At the r²SCAN level, a (110)-oriented surface of Ta$_3$Al$_2$C [P4$_1$32] shows a γ$_{surf}$ of 2.5 J m⁻². At the ensemble Monte Carlo (on r2SCAN's valleys corrected by HSE06) level, ordered Mg$_{0.5}$Hg$_{0.5}$O [R$\bar{3}$m] (remark: with imaginary phonons left out) shows a maximum electron drift velocity (T = 600 K) of 1.297 10⁷ cm/s, an E-field to attain 90% of max. electron velocity (600 K) of 260 kV/cm, a μ$_e$ along the field (Monte Carlo, 600 K) of 75 cm2/V·s, an average carrier energy for electrons at 600 K under a 100 kV/cm applied field of 0.100 eV, an average electron velocity over the first 50 nm at 100 kV/cm and 600 K of 0.60 10⁷ cm/s and a drift velocity of electrons at 600 K in an electric field of 100 kV/cm of 0.63 10⁷ cm/s. At the HSEsol level, InAlO3 [P63/mmc] shows a computed energy band gap of 4.2 eV. According to r²SCAN, Zr$_4$ON [P$\bar{3}$m1] has an E$_f$ of -1.6 eV/atom. At the r²SCAN level, Co$_2$RuGa [Fm$\bar{3}$m] shows a modulus of rigidity of 86 GPa and a Young's modulus of 226 GPa. At the r2SCAN+rVV10 level, YPdAg [Pnma] shows a K$_0$ of 102 GPa. According to HSE06, Si$_2$Se [Cmcm] has a computed min. direct gap of 0.57 eV and a computed band-gap energy (incl. SOC) of 0.56 eV. According to r²SCAN, cobalt monoboride [Pnma] has a highest Γ-point phonon frequency without LO–TO splitting of 735 cm-1, a frequency of the lowest-lying optical mode of 202 cm-1 and a r.m.s. frequency √⟨ω²⟩ of the vibrational modes of 449.9 cm-1. At the r²SCAN level, a (110)-oriented surface of half-Heusler ScPtSb [F$\bar{4}$3m] shows a γ$_{surf}$ of 1.4 J m⁻². According to r²SCAN, alpha-elemental boron [R$\bar{3}$m] has a max. principal κ$_L$ (300 K, BTE, r2SCAN) of 172.09 W/m-K. According to r²SCAN, PdCu5Al2 [P-4m2] has a mean atomic volume of 13 Å^3/atom. At the HSE06 level, ZnGa$_2$GeN$_4$ [Pmn2$_1$] shows a net spin moment of 0.0 μB per atom.